{"formula": "CsAlS₂", "sg": "C2/c", "xc": "DFT (r2SCAN)", "energy of formation [eV per atom]": -1.57}
{"formula": "Ti₂Au₄Cd₃", "sg": "P3̄m1", "xc": "DFT (r2SCAN)", "energy of formation [eV per atom]": -0.25}
{"formula": "Zr₂Cu₂GeSiSb₂", "sg": "P4̄m2", "xc": "PET-OMat-S (machine-learned potential)", "energy of formation [eV per atom]": -0.41}
{"formula": "Ba₂FePbO₆", "sg": "Fm3̄m", "xc": "hybrid DFT (HSE06)", "remark": "not the ground state; doubtful: it includes the strain energy of another functional's geometry", "energy of formation [eV per atom]": -1.78}
{"formula": "MnAu₂In", "sg": "Pmmm", "xc": "DFT (PBEsol)", "energy of formation [eV per atom]": -0.05}
{"formula": "Ba6NiCu", "sg": "P-31c", "xc": "DFT (r2SCAN)", "energy of formation [eV per atom]": 0.04}
{"formula": "LaPt₂As", "sg": "I4̄2d", "xc": "DFT (PBEsol)", "energy of formation [eV per atom]": -0.71}
{"formula": "LiO₈", "sg": "Cm", "xc": "rMS-RPBEl", "remark": "doubtful: it includes the strain energy of another functional's geometry", "energy of formation [eV per atom]": 0.01}